First-principles data

We ran r²SCAN+U+rVV10 on the (11-24) face of Mn2TlCl6 [P-31m, #162] (remark: perhaps lowered by a distortion) and found that its E_surf is 0.28 J/m^2.